Relaxed structures from a DFT study of the reaction SiHCl3(g) → SiCl3* + H* (dissociative adsorption; SiCl3 goes to the Sn atom and H to the Ge atom) at the two atoms of one dimer (bare Ge and bare Sn) on otherwise H-covered Ge(001)-2×1

They can include metastable forms and reference structures, such as a clean host or a free molecule. Learned potentials proposed many of the starting structures, and made any amorphous part.

A slab (Cl3Ge111H47SiSn), relaxed in r2SCAN+rVV10 with the first 64 atoms held:
163
Lattice="16.001 0 0 0 16.001 0 0 0 27.5" pbc="T T F"
H 2 0.829 6
H 6 0.829 6
H 10.001 0.829 6
H 14.001 0.829 6
H 2 3.171 6
H 6 3.171 6
H 10.001 3.171 6
H 14.001 3.171 6
H 2 4.829 6
H 6 4.829 6
H 10.001 4.829 6
H 14.001 4.829 6
H 2 7.171 6
H 6 7.171 6
H 10.001 7.171 6
H 14.001 7.171 6
H 2 8.83 6
H 6 8.83 6
H 10.001 8.83 6
H 14.001 8.83 6
H 2 11.172 6
H 6 11.172 6
H 10.001 11.172 6
H 14.001 11.172 6
H 2 12.83 6
H 6 12.83 6
H 10.001 12.83 6
H 14.001 12.83 6
H 2 15.172 6
H 6 15.172 6
H 10.001 15.172 6
H 14.001 15.172 6
Ge 2 2 7
Ge 6 2 7
Ge 10.001 2 7
Ge 14.001 2 7
Ge 2 6 7
Ge 6 6 7
Ge 10.001 6 7
Ge 14.001 6 7
Ge 2 10.001 7
Ge 6 10.001 7
Ge 10.001 10.001 7
Ge 14.001 10.001 7
Ge 2 14.001 7
Ge 6 14.001 7
Ge 10.001 14.001 7
Ge 14.001 14.001 7
Ge 0 2 8.414
Ge 4 2 8.414
Ge 8.001 2 8.414
Ge 12.001 2 8.414
Ge 0 6 8.414
Ge 4 6 8.414
Ge 8.001 6 8.414
Ge 12.001 6 8.414
Ge 0 10.001 8.414
Ge 4 10.001 8.414
Ge 8.001 10.001 8.414
Ge 12.001 10.001 8.414
Ge 0 14.001 8.414
Ge 4 14.001 8.414
Ge 8.001 14.001 8.414
Ge 12.001 14.001 8.414
Ge 4.032 0 9.823
Ge 7.967 0 9.82
Ge 12.035 0 9.82
Ge 15.973 0 9.819
Ge 4.028 3.999 9.82
Ge 7.97 4.003 9.827
Ge 12.027 4.002 9.826
Ge 15.968 3.999 9.819
Ge 4.029 8 9.822
Ge 7.975 8.001 9.825
Ge 12.041 8 9.824
Ge 15.966 8.001 9.823
Ge 4.028 12.002 9.82
Ge 7.97 11.998 9.827
Ge 12.027 11.998 9.826
Ge 15.968 12.002 9.818
Ge 2.001 0 11.149
Ge 10 0 11.14
Ge 1.998 3.999 11.146
Ge 1.999 8.001 11.149
Ge 1.998 12.002 11.146
Ge 9.996 4.01 11.167
Ge 10.008 8 11.154
Ge 9.996 11.991 11.168
Ge 6.001 0 11.322
Ge 14.007 0 11.313
Ge 5.996 3.995 11.318
Ge 14.001 3.998 11.312
Ge 6.001 8 11.315
Ge 14.005 8 11.329
Ge 5.995 12.006 11.318
Ge 14.001 12.003 11.312
Ge 1.999 2 12.511
Ge 10.004 1.995 12.508
Ge 1.998 5.998 12.509
Ge 10.046 6.022 12.547
Ge 1.998 10.003 12.509
Ge 10.047 9.978 12.548
Ge 1.999 14.001 12.511
Ge 10.004 14.006 12.508
Ge 6.001 2 12.787
Ge 14.002 1.997 12.771
Ge 5.98 6 12.774
Ge 13.985 5.985 12.777
Ge 5.979 10.001 12.773
Ge 13.986 10.015 12.776
Ge 6 14.001 12.787
Ge 14.002 14.004 12.771
Ge 0.103 5.993 14.05
Ge 0.103 10.009 14.05
Ge 0.115 2 14.068
Ge 3.88 2 14.073
Ge 8.124 1.997 14.07
Ge 11.889 1.988 14.061
Ge 3.871 6.002 14.082
Ge 8.089 5.966 14.081
Ge 11.918 6.058 14.132
Ge 11.919 9.943 14.133
Ge 3.871 9.999 14.082
Ge 8.089 10.034 14.081
Ge 0.115 14.001 14.068
Ge 3.88 14.001 14.073
Ge 8.124 14.004 14.07
Ge 11.89 14.013 14.061
Ge 9.02 8 15.055
Ge 0.748 0 15.329
Ge 3.244 0 15.333
Ge 8.762 0 15.335
Ge 11.258 0 15.328
Ge 0.742 4.003 15.326
Ge 3.238 3.997 15.335
Ge 8.803 3.983 15.333
Ge 11.299 4 15.3
Ge 0.712 8.001 15.301
Ge 3.198 8 15.326
Ge 0.743 11.998 15.327
Ge 3.238 12.004 15.335
Ge 8.803 12.018 15.333
Ge 11.299 12.001 15.3
Sn 11.599 8 15.983
H 0.184 8 16.747
H 0.213 -0.001 16.772
H 3.779 0.001 16.775
H 8.225 0 16.777
H 11.795 0.001 16.769
H 0.206 4.004 16.768
H 3.77 3.995 16.78
H 8.254 3.995 16.771
H 11.796 3.965 16.757
H 3.663 8.001 16.787
H 0.206 11.995 16.769
H 3.771 12.007 16.78
H 8.254 12.005 16.771
H 11.795 12.037 16.757
H 8.291 8 17.1
Cl 6.02 6.325 17.584
Cl 6.02 9.672 17.592
Si 7.088 7.997 17.983
Cl 7.719 7.992 19.903

A slab (Cl3Ge111H47SiSn), relaxed in r2SCAN+rVV10 with the first 64 atoms held:
163
Lattice="16.001 0 0 0 16.001 0 0 0 27.5" pbc="T T F"
H 2 0.829 6
H 6 0.829 6
H 10.001 0.829 6
H 14.001 0.829 6
H 2 3.171 6
H 6 3.171 6
H 10.001 3.171 6
H 14.001 3.171 6
H 2 4.829 6
H 6 4.829 6
H 10.001 4.829 6
H 14.001 4.829 6
H 2 7.171 6
H 6 7.171 6
H 10.001 7.171 6
H 14.001 7.171 6
H 2 8.83 6
H 6 8.83 6
H 10.001 8.83 6
H 14.001 8.83 6
H 2 11.172 6
H 6 11.172 6
H 10.001 11.172 6
H 14.001 11.172 6
H 2 12.83 6
H 6 12.83 6
H 10.001 12.83 6
H 14.001 12.83 6
H 2 15.172 6
H 6 15.172 6
H 10.001 15.172 6
H 14.001 15.172 6
Ge 2 2 7
Ge 6 2 7
Ge 10.001 2 7
Ge 14.001 2 7
Ge 2 6 7
Ge 6 6 7
Ge 10.001 6 7
Ge 14.001 6 7
Ge 2 10.001 7
Ge 6 10.001 7
Ge 10.001 10.001 7
Ge 14.001 10.001 7
Ge 2 14.001 7
Ge 6 14.001 7
Ge 10.001 14.001 7
Ge 14.001 14.001 7
Ge 0 2 8.414
Ge 4 2 8.414
Ge 8.001 2 8.414
Ge 12.001 2 8.414
Ge 0 6 8.414
Ge 4 6 8.414
Ge 8.001 6 8.414
Ge 12.001 6 8.414
Ge 0 10.001 8.414
Ge 4 10.001 8.414
Ge 8.001 10.001 8.414
Ge 12.001 10.001 8.414
Ge 0 14.001 8.414
Ge 4 14.001 8.414
Ge 8.001 14.001 8.414
Ge 12.001 14.001 8.414
Ge 4.031 -0.001 9.821
Ge 7.968 0 9.819
Ge 12.037 -0.001 9.819
Ge 15.972 0 9.82
Ge 4.025 3.999 9.819
Ge 7.971 4.004 9.827
Ge 12.025 4.005 9.83
Ge 15.963 4 9.822
Ge 4.028 8 9.82
Ge 7.977 8 9.824
Ge 12.043 7.998 9.825
Ge 15.964 8 9.825
Ge 4.027 12.002 9.818
Ge 7.974 11.999 9.826
Ge 12.034 12 9.823
Ge 15.968 12.002 9.821
Ge 2 -0.001 11.149
Ge 10.002 -0.001 11.136
Ge 1.995 3.999 11.147
Ge 1.998 8.001 11.148
Ge 1.999 12.001 11.147
Ge 9.993 4.018 11.174
Ge 10.01 8.002 11.151
Ge 10.005 11.999 11.158
Ge 14.007 0 11.317
Ge 5.995 3.992 11.311
Ge 13.998 4.004 11.324
Ge 6.001 8 11.309
Ge 14.004 8 11.338
Ge 5.996 12.008 11.31
Ge 14.004 11.998 11.321
Ge 5.999 15.998 11.317
Ge 1.999 2 12.512
Ge 10.007 1.994 12.501
Ge 1.994 5.999 12.509
Ge 2.003 10.001 12.511
Ge 10.063 9.988 12.528
Ge 2 14 12.511
Ge 10.004 14.007 12.507
Ge 10.042 6.034 12.561
Ge 5.997 1.996 12.777
Ge 14.001 1.998 12.777
Ge 5.98 5.997 12.763
Ge 13.979 5.993 12.799
Ge 5.984 10.003 12.758
Ge 13.988 10.009 12.793
Ge 6.001 14 12.782
Ge 14.002 14.003 12.776
Ge 8.122 1.986 14.049
Ge 8.105 10.034 14.029
Ge 0.116 2 14.071
Ge 3.882 1.997 14.07
Ge 11.885 1.989 14.063
Ge 0.11 5.998 14.064
Ge 3.876 5.997 14.07
Ge 8.072 5.969 14.089
Ge 11.91 9.936 14.144
Ge 0.116 10.003 14.062
Ge 3.884 10.002 14.074
Ge 0.118 13.999 14.07
Ge 3.883 14 14.07
Ge 8.122 13.998 14.067
Ge 11.886 14.011 14.064
Ge 11.903 6.068 14.16
Ge 8.981 8.011 15.063
Ge 0.752 -0.001 15.331
Ge 11.252 0 15.328
Ge 0.75 4.002 15.33
Ge 3.245 3.997 15.332
Ge 8.785 3.967 15.317
Ge 11.281 3.997 15.308
Ge 0.743 8 15.322
Ge 3.238 8 15.325
Ge 0.754 11.997 15.33
Ge 3.249 12.002 15.334
Ge 8.791 12.002 15.319
Ge 11.287 12 15.302
Ge 3.247 15.999 15.332
Ge 8.757 15.998 15.329
Sn 11.551 8.011 16.02
H 8.213 3.94 16.743
H 8.222 11.968 16.749
H 0.219 -0.001 16.774
H 3.785 0 16.773
H 8.214 0.006 16.769
H 11.785 0.003 16.771
H 0.22 4 16.775
H 3.785 4.004 16.775
H 11.766 3.954 16.769
H 0.217 8.001 16.768
H 3.756 7.995 16.774
H 0.22 11.996 16.773
H 3.789 12 16.775
H 11.78 12.038 16.761
H 6.17 5.922 16.851
Cl 6.852 8.676 17.345
Si 6.551 6.757 17.997
Cl 8.288 6.102 18.812
Cl 5.082 6.746 19.39

A slab (Cl3Ge111H47SiSn), relaxed in r2SCAN+rVV10 with the first 64 atoms held:
163
Lattice="16.001 0 0 0 16.001 0 0 0 27.5" pbc="T T F"
H 2 0.829 6
H 6 0.829 6
H 10.001 0.829 6
H 14.001 0.829 6
H 2 3.171 6
H 6 3.171 6
H 10.001 3.171 6
H 14.001 3.171 6
H 2 4.829 6
H 6 4.829 6
H 10.001 4.829 6
H 14.001 4.829 6
H 2 7.171 6
H 6 7.171 6
H 10.001 7.171 6
H 14.001 7.171 6
H 2 8.83 6
H 6 8.83 6
H 10.001 8.83 6
H 14.001 8.83 6
H 2 11.172 6
H 6 11.172 6
H 10.001 11.172 6
H 14.001 11.172 6
H 2 12.83 6
H 6 12.83 6
H 10.001 12.83 6
H 14.001 12.83 6
H 2 15.172 6
H 6 15.172 6
H 10.001 15.172 6
H 14.001 15.172 6
Ge 2 2 7
Ge 6 2 7
Ge 10.001 2 7
Ge 14.001 2 7
Ge 2 6 7
Ge 6 6 7
Ge 10.001 6 7
Ge 14.001 6 7
Ge 2 10.001 7
Ge 6 10.001 7
Ge 10.001 10.001 7
Ge 14.001 10.001 7
Ge 2 14.001 7
Ge 6 14.001 7
Ge 10.001 14.001 7
Ge 14.001 14.001 7
Ge 0 2 8.414
Ge 4 2 8.414
Ge 8.001 2 8.414
Ge 12.001 2 8.414
Ge 0 6 8.414
Ge 4 6 8.414
Ge 8.001 6 8.414
Ge 12.001 6 8.414
Ge 0 10.001 8.414
Ge 4 10.001 8.414
Ge 8.001 10.001 8.414
Ge 12.001 10.001 8.414
Ge 0 14.001 8.414
Ge 4 14.001 8.414
Ge 8.001 14.001 8.414
Ge 12.001 14.001 8.414
Ge 4.031 0 9.822
Ge 7.968 0 9.82
Ge 12.035 0 9.821
Ge 15.971 0 9.82
Ge 4.026 3.999 9.819
Ge 7.971 4.003 9.826
Ge 12.028 4.004 9.829
Ge 15.966 4 9.821
Ge 4.027 8 9.819
Ge 7.976 8 9.823
Ge 12.043 8 9.824
Ge 15.964 8.001 9.824
Ge 4.026 12.002 9.819
Ge 7.973 11.999 9.825
Ge 12.032 11.999 9.825
Ge 15.967 12.002 9.821
Ge 2 0 11.148
Ge 10.001 0.002 11.141
Ge 1.997 3.999 11.147
Ge 1.998 8 11.148
Ge 10.01 8.001 11.15
Ge 1.998 12.001 11.148
Ge 9.996 4.011 11.169
Ge 10.002 11.996 11.162
Ge 6 0.001 11.318
Ge 14.005 -0.001 11.317
Ge 5.995 3.991 11.311
Ge 14.001 4.002 11.321
Ge 6.001 7.999 11.308
Ge 14.005 8 11.336
Ge 5.996 12.009 11.31
Ge 14.003 11.998 11.322
Ge 1.998 2 12.511
Ge 10.002 1.996 12.51
Ge 1.997 6 12.51
Ge 10.044 6.026 12.547
Ge 2 10 12.511
Ge 10.053 9.984 12.535
Ge 1.999 14 12.511
Ge 10.005 14.007 12.508
Ge 6 1.999 12.784
Ge 14.001 1.997 12.777
Ge 5.98 5.996 12.761
Ge 13.988 5.992 12.792
Ge 5.981 10.003 12.758
Ge 13.988 10.009 12.793
Ge 5.997 14.002 12.78
Ge 14.001 14.002 12.778
Ge 8.094 10.03 14.046
Ge 0.116 2 14.071
Ge 3.881 1.999 14.07
Ge 8.12 1.996 14.07
Ge 11.886 1.988 14.065
Ge 0.114 5.999 14.065
Ge 3.878 5.997 14.071
Ge 8.082 5.962 14.07
Ge 11.909 6.057 14.141
Ge 11.907 9.936 14.142
Ge 0.115 10.002 14.065
Ge 3.881 10.002 14.073
Ge 0.117 14 14.071
Ge 3.881 14.001 14.07
Ge 8.119 14.005 14.062
Ge 11.885 14.01 14.068
Ge 8.978 7.998 15.065
Ge 0.752 -0.001 15.331
Ge 3.247 0 15.332
Ge 11.252 -0.001 15.331
Ge 0.751 4.002 15.33
Ge 3.246 3.997 15.332
Ge 8.791 3.985 15.334
Ge 11.287 3.998 15.306
Ge 0.75 8 15.326
Ge 3.247 7.999 15.33
Ge 0.753 11.998 15.33
Ge 3.249 12.002 15.333
Ge 8.783 12.01 15.316
Ge 11.282 11.997 15.305
Ge 8.757 15.999 15.334
Sn 11.57 7.994 15.995
H 8.209 11.994 16.747
H 0.218 -0.001 16.774
H 3.785 0 16.774
H 11.786 0.001 16.774
H 0.218 4.001 16.773
H 3.786 4.001 16.773
H 8.232 4.004 16.767
H 11.785 3.966 16.763
H 0.219 7.999 16.77
H 3.782 7.997 16.773
H 0.221 11.998 16.774
H 3.788 12 16.774
H 11.769 12.03 16.767
H 8.216 15.995 16.775
Cl 7.238 8.279 17.493
H 9.545 9.965 17.88
Si 8.562 9.272 18.719
Cl 7.514 10.599 19.831
Cl 9.475 7.916 19.909
